{"compound": "HfSeTe", "space_group": "P2₁/m", "method": "r2SCAN+rVV10", "density ρ [g/cm³]": 7.45, "energy relative to the most stable decomposition products [meV/atom]": 10, "E_coh [eV/atom]": 5.22, "total density of states (TDOS) at EF [per eV per atom]": 0.02}
{"compound": "Br₂NbSe₂", "space_group": "P1̄", "method": "r2SCAN+rVV10", "density ρ [g/cm³]": 5.21, "energy relative to the most stable decomposition products [meV/atom]": -16, "E_coh [eV/atom]": 3.91}
{"compound": "Ca₃Hf₄O₁₂Sr", "space_group": "Pm", "method": "DFT (r2SCAN)", "density ρ [g/cm³]": 7.14, "energy relative to the most stable decomposition products [meV/atom]": 8, "E_coh [eV/atom]": 7.02}
{"compound": "NiPd2", "space_group": "I4/mmm", "method": "DFT (r2SCAN)", "density ρ [g/cm³]": 11.03, "energy relative to the most stable decomposition products [meV/atom]": 4, "E_coh [eV/atom]": 4.30, "total density of states (TDOS) at EF [per eV per atom]": 0.84}
{"compound": "CsGeS₄Sm", "space_group": "P2₁2₁2₁", "method": "DFT (r2SCAN)", "density ρ [g/cm³]": 4.01, "energy relative to the most stable decomposition products [meV/atom]": -37, "experiment": "density = 4.12 g/cm³ (orthorhombic, calculated from X-ray cell)"}
{"compound": "K₂O₃Ti", "space_group": "Cmcm", "method": "r2SCAN+rVV10", "density ρ [g/cm³]": 3.09, "energy relative to the most stable decomposition products [meV/atom]": -61, "E_coh [eV/atom]": 5.25, "experiment": "density = 3.1 g/cm³"}
{"compound": "Be₂Pd", "space_group": "Fd3̄m", "method": "DFT (r2SCAN)", "density ρ [g/cm³]": 6.89, "energy relative to the most stable decomposition products [meV/atom]": 47, "E_coh [eV/atom]": 4.30, "total density of states (TDOS) at EF [per eV per atom]": 0.44}
{"compound": "DyRu₂Si₂", "space_group": "I4/mmm", "method": "DFT (r2SCAN)", "density ρ [g/cm³]": 8.49, "energy relative to the most stable decomposition products [meV/atom]": -171, "total density of states (TDOS) at EF [per eV per atom]": 0.42}
{"compound": "Ca₈Cr₇F₄₀Ga", "space_group": "P1̄", "method": "r2SCAN+U", "density ρ [g/cm³]": 3.18, "energy relative to the most stable decomposition products [meV/atom]": 6}
{"compound": "CuGa₂O₁₂Se₄", "space_group": "P2₁/c", "method": "r2SCAN+U+rVV10", "density ρ [g/cm³]": 4.61, "energy relative to the most stable decomposition products [meV/atom]": -15}
{"compound": "NaIrO3", "space_group": "Cmcm", "method": "r2SCAN+rVV10", "density ρ [g/cm³]": 7.97, "energy relative to the most stable decomposition products [meV/atom]": -11, "E_coh [eV/atom]": 4.67, "total density of states (TDOS) at EF [per eV per atom]": 0.46}
{"compound": "B₂BeC₂", "space_group": "Pmmn", "method": "DFT (r2SCAN)", "density ρ [g/cm³]": 2.33, "energy relative to the most stable decomposition products [meV/atom]": 12, "E_coh [eV/atom]": 6.41}
{"compound": "La₃NS₃", "space_group": "Pnma", "method": "r2SCAN+D4", "density ρ [g/cm³]": 5.22, "energy relative to the most stable decomposition products [meV/atom]": -24}
{"compound": "Cd₇Hg₂₄Se₃₂Ti", "space_group": "Cm", "method": "r2SCAN+rVV10", "density ρ [g/cm³]": 7.35, "energy relative to the most stable decomposition products [meV/atom]": 48, "E_coh [eV/atom]": 2.21, "total density of states (TDOS) at EF [per eV per atom]": 0.10}
{"compound": "CaZn2F6", "space_group": "Pbcn", "method": "DFT (r2SCAN)", "density ρ [g/cm³]": 4.33, "energy relative to the most stable decomposition products [meV/atom]": 10, "E_coh [eV/atom]": 4.25}
{"compound": "BiGa₇Gd₂₄O₄₈", "space_group": "Cm", "method": "DFT (r2SCAN)", "density ρ [g/cm³]": 7.76, "energy relative to the most stable decomposition products [meV/atom]": 18, "E_coh [eV/atom]": 6.49}
{"compound": "Li₃O₄Ta", "space_group": "P2/c", "method": "DFT (r2SCAN)", "density ρ [g/cm³]": 5.93, "energy relative to the most stable decomposition products [meV/atom]": -25, "E_coh [eV/atom]": 5.72}
{"compound": "TaTe₆Zr₂", "space_group": "C2/m", "method": "vdW-DF-cx", "density ρ [g/cm³]": 7.51, "energy relative to the most stable decomposition products [meV/atom]": 27, "total density of states (TDOS) at EF [per eV per atom]": 0.45}
{"compound": "BCSc", "space_group": "P6₃/mmc", "method": "r2SCAN+rVV10", "density ρ [g/cm³]": 4.22, "energy relative to the most stable decomposition products [meV/atom]": 31, "E_coh [eV/atom]": 6.77, "total density of states (TDOS) at EF [per eV per atom]": 0.11}
{"compound": "MnO₄Se₅Th₄", "space_group": "C2/m", "method": "DFT (r2SCAN)", "density ρ [g/cm³]": 7.83, "energy relative to the most stable decomposition products [meV/atom]": 113, "E_coh [eV/atom]": 6.43}
{"compound": "AsNaZn", "space_group": "P4/nmm", "method": "DFT (r2SCAN)", "density ρ [g/cm³]": 4.48, "energy relative to the most stable decomposition products [meV/atom]": -94, "E_coh [eV/atom]": 2.35}
{"compound": "AlCuSe₄Zn₂", "space_group": "I4̄2m", "method": "DFT (r2SCAN)", "density ρ [g/cm³]": 5.03, "energy relative to the most stable decomposition products [meV/atom]": 0, "E_coh [eV/atom]": 3.37}
{"compound": "BaIn₂Y", "space_group": "P4/mmm", "method": "r2SCAN+rVV10", "density ρ [g/cm³]": 6.03, "energy relative to the most stable decomposition products [meV/atom]": 23, "E_coh [eV/atom]": 3.56, "total density of states (TDOS) at EF [per eV per atom]": 0.61}
{"compound": "TiGa15Bi8P8", "space_group": "C2", "method": "r2SCAN+rVV10", "density ρ [g/cm³]": 6.22, "energy relative to the most stable decomposition products [meV/atom]": 126, "E_coh [eV/atom]": 3.28}
{"compound": "Bi₂Ge₂S₅", "space_group": "P3̄m1", "method": "r2SCAN+rVV10", "density ρ [g/cm³]": 5.75, "energy relative to the most stable decomposition products [meV/atom]": 85, "E_coh [eV/atom]": 3.48}
{"compound": "CuZr3(P2O7)4", "space_group": "P1", "method": "DFT (r2SCAN)", "density ρ [g/cm³]": 3.05, "energy relative to the most stable decomposition products [meV/atom]": 81, "E_coh [eV/atom]": 5.70}
{"compound": "GdO₄V", "space_group": "I4₁/amd", "method": "DFT (r2SCAN)", "density ρ [g/cm³]": 5.48, "energy relative to the most stable decomposition products [meV/atom]": -212, "E_coh [eV/atom]": 6.59, "experiment": "density = 5.47 g/cm³ (single crystal)"}
{"compound": "Ge₄SbSe₅", "space_group": "Immm", "method": "r2SCAN+rVV10", "density ρ [g/cm³]": 5.90, "energy relative to the most stable decomposition products [meV/atom]": 139, "E_coh [eV/atom]": 3.36, "total density of states (TDOS) at EF [per eV per atom]": 0.28}
{"compound": "Cd₃MgS₄", "space_group": "P4̄3m", "method": "r2SCAN+rVV10", "density ρ [g/cm³]": 4.17, "energy relative to the most stable decomposition products [meV/atom]": 17, "E_coh [eV/atom]": 3.26}
{"compound": "Ge₂Sb₂Y₅", "space_group": "Cmce", "method": "DFT (r2SCAN)", "density ρ [g/cm³]": 5.78, "energy relative to the most stable decomposition products [meV/atom]": 8, "E_coh [eV/atom]": 4.87, "total density of states (TDOS) at EF [per eV per atom]": 0.77}
{"compound": "Hf₁₂O₂₃", "space_group": "Pmm2", "system": "no spin", "method": "DFT (r2SCAN)", "density ρ [g/cm³]": 9.25, "E_coh [eV/atom]": 7.71}
{"compound": "Ca₁₁In₉Pt₄", "space_group": "Cmmm", "method": "DFT (r2SCAN)", "density ρ [g/cm³]": 6.08, "energy relative to the most stable decomposition products [meV/atom]": 37, "E_coh [eV/atom]": 3.52, "total density of states (TDOS) at EF [per eV per atom]": 0.57}